Within HSE06 hybrid DFT, ordered Sn$_{0.2}$Ge$_{0.4}$Si$_{0.4}$ in #12 is found to have a theoretical band-gap energy of 0.76 eV.
Within HISS, a (001)-oriented HfCoSi surface in #62 (14.0 Å film) is found to have a theoretical band-gap energy of 0.00 eV.
a (100)-oriented Nb$_6$VPd surface in #139 (11.4 Å film) was studied in optB88-vdW, where its theoretical band-gap energy equals 0.00 eV.
a (110)-oriented post-perovskite magnesium metasilicate surface (5.2 Å film) was studied in HSE06 hybrid DFT, where its theoretical band-gap energy equals 5.37 eV. In experiments on bulk MgSiO3 (enstatite, Pbca), the band gap is 8.8 eV (300 K, normal-incidence specular reflectance).
Within HISS, Y$_6$Bi$_5$Te in #12 is found to have a theoretical band-gap energy of 0.00 eV.
a (110)-oriented NbRhSb surface in #216 (10.9 Å film) was studied in DFT (PBEsol), where its theoretical band-gap energy equals 0.00 eV.
Within HSE06 hybrid DFT, a (100)-oriented Ag$_2$SnS$_2$Se surface in #36 (12.2 Å film) is found to have a theoretical band-gap energy of 1.85 eV.
Within r²SCAN+SOC, Sc$_5$SbSe$_4$ in #71 is found to have a theoretical band-gap energy of 0.00 eV.
Within revPBE0, ordered Rb$_{0.5}$Cs$_{0.5}$Au$_2$P in #22 is found to have a theoretical band-gap energy of 2.44 eV.
LuScInF7 in Immm was studied in vdW-DF-C09, where its theoretical band-gap energy equals 4.10 eV.
A sheet of V2Se in P4/nmm (1 layer) was studied in HSE06+D3(BJ), where its theoretical band-gap energy equals 0.00 eV.
Within MVS, Mg3NiAu2 in P4/mmm is found to have a theoretical band-gap energy of 0.00 eV.
Within HSE06 hybrid DFT, SnGeTe in P21/m is found to have a theoretical band-gap energy of 0.00 eV.
Within PBEsol+DMFT, a (10$\bar{1}$1)-oriented TiCo$_6$Sn$_6$ surface in #191 (4.0 Å film) is found to have a theoretical band-gap energy of 0.00 eV.
Within DFT (PBEsol), a (11$\bar{2}$0) slab of HfZrBiSb (about 10 Å thick, with Pb for the outermost Bi) is found to have a theoretical band-gap energy of 0.00 eV.
Mg3Zn2SSe4 in C2 was studied in HSE06 hybrid DFT, where its theoretical band-gap energy equals 3.31 eV.
Within HSE06 hybrid DFT, a (100) slab of Co$_2$Pd$_2$Ni$_5$ (about 10 Å thick (on the ordered crystal's own axes), with Fe for the outermost Co) is found to have a theoretical band-gap energy of 0.00 eV.
a (001)-oriented Mg$_3$MoN$_3$ surface in #63 (8.9 Å film) was studied in r2SCAN meta-GGA, where its theoretical band-gap energy equals 0.00 eV.
Rb2SrCr2O8 in R-3m was studied in SOGGA, where its theoretical band-gap energy equals 2.82 eV.
A nanosheet of Sn$_3$Ge$_3$S$_4$Se$_8$ was studied in WC, where its theoretical band-gap energy equals 0.39 eV.
Ta$_3$WMo$_2$ in #123 was studied in optB88-vdW, where its theoretical band-gap energy equals 0.00 eV.
Within HSE06 hybrid DFT, a (10$\bar{1}$1) slab of Mg$_8$Ag$_6$Sn (about 13 Å thick (on the ordered crystal's own axes), with Zn for the outermost Ag) is found to have a theoretical band-gap energy of 0.00 eV.
The (100) surface of Mg4PtCu in I422 (9.6 Å film) was studied in HSE12s, where its theoretical band-gap energy equals 0.00 eV.
La$_2$BiSbO$_8$ in #5 was studied in TM, where its theoretical band-gap energy equals 1.68 eV.
A (110) slab of Ta$_2$AuAl (about 8 Å thick, with Ga for the outermost Al) was studied in HSE06 hybrid DFT, where its theoretical band-gap energy equals 0.00 eV.
Within HSE06 hybrid DFT, a (010)-oriented V$_3$W$_3$Mo$_2$ surface in #71 (6.5 Å film) is found to have a theoretical band-gap energy of 0.00 eV.
ordered Ga$_{0.75}$Al$_{0.25}$P$_{0.5}$Sb$_{0.125}$As$_{0.375}$ in #8 was studied in M11, where its theoretical band-gap energy equals 5.42 eV.
Within HSEsol+SOC, Ir3RhSn2 in Pmn21 is found to have a theoretical band-gap energy of 0.00 eV.
Y$_2$NBi in #129 was studied in vdW-DF-cx, where its theoretical band-gap energy equals 0.00 eV.
a (010)-oriented CuGaSTe surface in #9 (8.0 Å film) was studied in HSE06 hybrid DFT, where its theoretical band-gap energy equals 2.41 eV.
MoGeO$_4$ in #109 was studied in HSE06 hybrid DFT (remark: doubtful), where its theoretical band-gap energy equals 0.51 eV.
The (111) surface of Mg2Sc6O in Fm-3m (10.4 Å film) was studied in HSE06 hybrid DFT, where its theoretical band-gap energy equals 0.00 eV.